Calculated properties

amorphous SiO2 with a surface OH concentration of 4.1 × 10¹⁴ cm⁻², etch step (*O)3SiF + PF5(g) → (*O)2SiF2 + *OPF4 (PF5 breaking the Si-O back bond), Si center, neighbors before reaction F (1.58 Å), O (1.60 Å), O (1.61 Å) and O (1.63 Å), scission of the 1.60 Å bond, 1.45 nm² cell by transition-state theory on r2SCAN+rVV10 (remark: this method missed its lab check on barriers; one patch of a glass that a learned potential made; one site of one small amorphous model; the reference surface relaxed to a lower form; the surface is metastable, as it has a lower form) -> log₁₀ of the barrier-crossing rate (s⁻¹ per free site) from the gas phase at 25 °C and 1 Torr -13.9, log₁₀ of the barrier-crossing rate (s⁻¹ per free site) from the gas phase at 250 °C and 1 Torr -8.1, log₁₀ of the barrier-crossing rate (s⁻¹ per free site) from the gas phase at 600 °C and 1 Torr -4.8, base-10 logarithm of the first-order rate constant in s⁻¹ for reaction of the adsorbed reactant at 25 °C -9.9, base-10 logarithm of the first-order rate constant in s⁻¹ for reaction of the adsorbed reactant at 250 °C -1.2, base-10 logarithm of the first-order rate constant in s⁻¹ for reaction of the adsorbed reactant at 600 °C 3.4
short-circuited capacitor of tetragonal P4mm PbZr0.5Ti0.5O3(001) with Ir-terminated IrAl(001) electrodes, 16 cation planes thick, ending in (Zr,Ti)O2 below and PbO above, ordered alloy, CsCl-type IrAl strained to fit the film, abrupt single-domain model, polarized away from the top interface by LDA on r2SCAN+rVV10 geometries (remark: not checked against measurements; the electrode is strained by up to 5.7%; carriers spilled into the film in r2SCAN+rVV10, so barriers and fields reflect a pinned band edge, not the interface) -> out-of-plane electric field in the film (negative when opposite to the polarization) -4.4 MV/cm
reaction Cu(cyclo[CCHCHCHCH])* → Cu* + cyclo[CCHCHCHCH]* on Al/Cu-terminated θ-CuAl2(101) by rev-vdW-DF2 (remark: this method missed its lab check) -> activation barrier relative to the adsorbed reactant 0.59 eV
a-In–Ga–Zn–O with cation ratio In:Ga:Zn = 3:2:1, O atom (neighbours Ga at 1.91 Å (which has 5 O), In at 2.08 Å (5 O), In at 2.12 Å (6 O)), quenched sample no. 3, free of defects, convolved with a 1 eV broadening function, energies calibrated on the observed peak of ZnO by r2SCAN with half a core hole (remark: not checked against measurements; a learned potential made the glass) -> O K-edge absorption cross section at the 1st of 3 peaks 1.12 Mb, absolute height of the 2nd of 3 peaks in the oxygen K-edge absorption spectrum 0.62 Mb, oxygen K-edge X-ray absorption cross section at peak 3 of 3 0.87 Mb
wurtzite GaN [P63mc], Be on Ga's site next to a vacancy of N, charge +1, spin 1/2, about C3v symmetry, nucleus: N with 4 Ga at 1.91 to 1.97 Å, 1.91 Å from the atom with the most spin, mean of 3 alike by PBEsol on HSE06 geometries (remark: this charge is never the stable one) -> ¹⁴N Fermi contact hyperfine constant 6.92 MHz, dipolar hyperfine coupling T of ¹⁴N (A∥ = A_iso + 2T) 1.85 MHz, quadrupolar coupling constant C_Q for nitrogen-14 0.58 MHz, spin density integrated over the atom's Voronoi cell 0.038 electrons
a-In–Ga–Zn–O with cation ratio In:Ga:Zn = 1:4:1, In atom (bonded to 6 O; 2.82 Å from the defect) at interstitial H (charge -1; as a hydroxyl; nearest metals Ga at 2.4 Å, Ga at 2.7 Å, In at 2.8 Å, In at 3.0 Å and Ga at 3.1 Å) by DFT (r2SCAN) (remark: such values missed their lab check, which had only other elements; a learned potential made the glass; metals trap two of the electrons, and in HSE06 such forms are almost never as stable as charge +1) -> ¹¹⁵In NQCC (C_Q) 303 MHz, quadrupolar asymmetry parameter η_Q 0.34
HfO2 (hafnia) [No. 29], Zr–Si defect pair (Zr_Hf–Si_Hf), charge -1, spin 1/2, about C1 symmetry, nucleus: Si with 3 O at 1.68 to 1.71 Å, part of the defect and with the most spin by hybrid DFT (HSE06) (remark: the electron may be partly the host's own; the isotropic part lacks core polarization) -> weakest principal silicon-29 hyperfine coupling -1714 MHz, ²⁹Si hyperfine parameter A_2 (principal values ordered by magnitude) -1715 MHz, ²⁹Si principal hyperfine coupling constant of largest magnitude -1889 MHz
WSi2(112) surface reaction SiCl4* → SiCl3* + Cl* (tetragonal structure, Si-terminated slab, 14.5 at./nm² of preadsorbed Si), surface cell area 1.24 nm² by harmonic transition-state theory on optB88-vdW//rev-vdW-DF2 (remark: the same calculation in rev-vdW-DF2 missed its lab check on clean surfaces' barriers; the search may have missed a lower arrangement of the layer; the saddle is mainly another motion than the bond's breaking) -> log10 γ at 300 °C, γ = reaction probability per gas-surface collision -3.0
a-In–Ga–Zn–O with cation ratio In:Ga:Zn = 2:1:1, O atom (bonded to 3 In; to 4 In without the defect; 3.32 Å from the defect) at an O vacancy holding two H (charge 0; as two H on metals; the missing O was bonded to 1 In, 2 Ga and 1 Zn; nearest metals Ga at 1.7 Å, Zn at 1.8 Å, In at 2.2 Å, Ga at 3.1 Å and In at 3.7 Å) by DFT (r2SCAN) (remark: such values missed their lab check; a learned potential made the glass) -> ¹⁷O NMR quadrupolar coupling parameter C_Q 3.04 MHz, quadrupolar asymmetry parameter η_Q 0.49
protolytic elimination of HCl from BCl2NH2 + NH3 to form BCl(NH2)2 in the gas phase by transition-state theory with Eckart tunneling on PW6B95-D3(BJ)//ωB97X-D3(BJ) (remark: the same calculation in ωB97M-V missed its lab check on rates) -> log10 k at 100 °C (high-pressure limit, k in cm³ molecule⁻¹ s⁻¹) -18.9, log10 k at 200 °C (high-pressure limit, k in cm³ molecule⁻¹ s⁻¹) -17.7, log10 k at 300 °C (high-pressure limit, k in cm³ molecule⁻¹ s⁻¹) -16.8, log10 k at 400 °C (high-pressure limit, k in cm³ molecule⁻¹ s⁻¹) -16.2
thermal (non-plasma) ALD of Ni on Ni(111), a NiCp(NO) half-cycle followed by a NH3 half-cycle, doses: 10 Pa for 2 s then 100 Pa for 10 s, with 5 s purges by a mean-field microkinetic model on rev-vdW-DF2 (worse than guessing on published processes) (remark: this model missed its lab check; may miss an oxide, with no Hubbard U; the model has no sink for the precursor's carbon, so any that stays limits growth; saturation is unsure, as dense layers rebuild the surface; no growth of Ni, with solid C favoured; that may be false, as this functional puts deposition too far uphill) -> net number of Ni atoms deposited per unit area per cycle at 100 °C 0.00 atoms/nm², net number of Ni atoms deposited per unit area per cycle at 200 °C 0.00 atoms/nm², net number of Ni atoms deposited per unit area per cycle at 300 °C 0.0060 atoms/nm²
bixbyite indium(III) oxide [No. 206], N interstitial defect (N_i), N↑ − N↓ equivalent to 1 μB at q = +4 and 0 μB at q = +3, higher-lying local minimum at q = +3 by hybrid DFT (HSE06) (remark: the same atoms are lower as another defect; the host also self-traps holes; such barriers missed their lab check, and real ones can be far lower) -> classical hole capture barrier at charge +3 from the configuration coordinate diagram 0.26 eV
Al–N bond cleavage in Al(OH)2(H2O)-NHAl(OH)2(H2O) (a cluster model of AlN) by HBr in aqueous solution, with 3 extra waters treated explicitly, 1 mol L⁻¹ preassembled etchant, metal first coordinates the incoming group by ωB97M-V/C-PCM//B3LYP-D4 (remark: this method missed its lab check; includes the metal's uptake of water; the metal may hold too few waters; forms with a further bridge, which can be much lower, were left out) -> G(reactant complex) − G(separated reactants) at 25 °C -65.7 kJ mol⁻¹, relative Gibbs energy of TS1 (Al-Br formation, 25 °C, separated reactants taken as zero) -28.1 kJ mol⁻¹, Gibbs energy with respect to the infinitely separated reactants of the intermediate with the bond intact and a new group other than water coordinated to the metal at 25 °C -41.5 kJ mol⁻¹, ΔG of TS2 vs. separated reactants (Al–N cleavage, 25 °C) 15.5 kJ mol⁻¹, ΔG_PC relative to isolated reactants (T = 25 °C) -73.8 kJ mol⁻¹
the gas-phase dissociative ionization e⁻ + Ta(NtBu)(NMe2)3 → Ta(NtBu)(NMe2)2 + NMe2⁺ (rearranged) + 2 e⁻ by PBE0-D3(BJ)//ωB97X-D3(BJ) (remark: not checked against measurements) -> minimum energy thermochemically required for the reaction at 0 K 9.76 eV
free-standing (011) slab of antipolar orthorhombic (Pbca) Hf0.5Zr0.5O2 with 3 cation layers, indices in the a, b, c = 10.0, 5.2, 5.1 Å setting, Hf/Zr alternating plane by plane, adsorbate-free by r2SCAN+rVV10 (remark: not checked against measurements; the film left that phase as it relaxed, and what it became depends on the search) -> mean cation–O bond length for 2-coordinate O at the surface 1.97 Å, average Bader charge on surface O atoms bonded to 2 cations -1.24 e, mean cation–O bond length for 3-coordinate O at the surface 2.14 Å, average Bader charge on surface O atoms bonded to 3 cations -1.32 e
3C-silicon carbide [No. 216], B–B defect pair (B_C–B_C), 3C polytype, charge +1, spin 1/2, about Cs symmetry, nucleus: C with 4 Si at 1.89 to 1.90 Å, 2.97 Å from the atom with the most spin by r2SCAN on HSE06 geometries (remark: probably depends on the cell's size) -> spin density integrated over the atom's Voronoi cell 0.098 electrons
reaction Ru(dmpd)2* + O* → Ru(dmpd)* + CH3C(CH2)CHC(CH3)CH2O* on Ru(10-11), dmpd: 2,4-dimethylpentadienyl by rev-vdW-DF2 (remark: this method puts whole depositions too far uphill) -> reaction energy with each species adsorbed separately -2.71 eV
(110) face of bare tantalum, ordered monolayer of the thiol C11H25NS (R-SH → RS* + ½ H2, R = 11-aminoundecyl), 5.21 × 10¹⁴ molecules/cm², 2 per cell by optB88-vdW on rev-vdW-DF2 geometries (remark: this kind of calculation missed its lab check; such changes were mostly too negative; noisy by about 0.05 eV) -> work function shift relative to the uncoated surface -2.07 eV
Si(100)-(2×1), with one OH and one H on each dimer, and every OH on the same side of the row, C atom (bonded to 2 H, N and C; one of 4 alike) of intact adsorbed Hf(NEtMe)4, coverage 0.42 per nm² by r2SCAN+rVV10 (remark: the surface is metastable, as it has a lower form; at best metastable, as a reacted form is lower) -> r(C-H) 1.10 Å, r(C-N) 1.47 Å, C–C bond length 1.52 Å, vertical offset Δz from the highest non-H atom of the pre-adsorption surface 3.0 Å
initially bare tetragonal SrTiO3(001), TiO2-ended, after replacing 5.0 O per nm² by 2 Cl each, 1.21 nm² cell by r2SCAN+rVV10 (remark: a rebuilt layer, which a real surface needn't reach) -> average Bader charge before modification on lifted surface Ti bonded to 3 added Cl 2.29 e, mean net Bader charge after modification, lifted surface Ti atoms bonded to 3 added Cl atoms 2.21 e, average length of the intact Ti–O back bonds before surface modification (lifted surface Ti bonded to 3 added Cl) 1.944 Å, avg. Ti–O backbond length, post-modification (intact bonds only, raised surface Ti with 3 added Cl attached) 1.807 Å
β-Ga2O3 [C2/m], F on O's site next to a vacancy of Ga, charge 0, spin 1, on the Ga site with 4 O at a mean 1.84 Å and the O site with 3 Ga at a mean 1.91 Å, about C1 symmetry, nucleus: F with 2 Ga at 1.95 to 1.97 Å, part of the defect, 7.39 Å from the atom with the most spin by hybrid DFT (HSE06) -> spin density integrated over the atom's Voronoi cell 0.001 electrons, atomic p spin population ρ_p (PAW sphere) 0.001 electrons
elementary step cyclo[CCCH2CH2CCCH2CH2]* + O* -> cyclo[CCCH2CH2CCCH2CH]* + OH* on the Ir(100) surface by harmonic transition-state theory on optB88-vdW//rev-vdW-DF2 (remark: the same calculation in rev-vdW-DF2 missed its lab check on barriers) -> log10 k_fwd (s⁻¹ per site, unit coverages) at 200 °C 2.9, log10 k_fwd (s⁻¹ per site, unit coverages) at 300 °C 4.7, log10 k_fwd (s⁻¹ per site, unit coverages) at 400 °C 5.9, log10(k_rev/s⁻¹) at 300 °C, per site at unit coverages 3.5
single palladium adatom at an A-type step, with its square microfacet, on Ti(0001) by transition-state theory on r2SCAN+rVV10 with PBEsol's prefactor (remark: this method missed its lab check on barriers) -> edge-diffusion jump rate per path along the base of the step at 25 °C 1.9e+07 s⁻¹, edge-diffusion jump rate per path along the base of the step at 100 °C 2e+08 s⁻¹, edge-diffusion jump rate per path along the base of the step at 250 °C 2.9e+09 s⁻¹, edge-diffusion jump rate per path along the base of the step at 400 °C 1.3e+10 s⁻¹
AlH3(N(CH3)3)* → AlH3* + N(CH3)3* on Mo(110) precovered with 8.0 Cl per nm², surface cell area 1.12 nm² by rev-vdW-DF2 (remark: this method missed its lab check on clean surfaces' barriers; the barrier may be too high, as the path starts above the reactants' lowest state; the layer rearranges into a higher form than its reference, and a lower one may exist; the clean surface was searched harder than the layer; only an estimate, as no saddle converged) -> E_TS(covered) − E_TS(clean), both relative to the gas phase 2.48 eV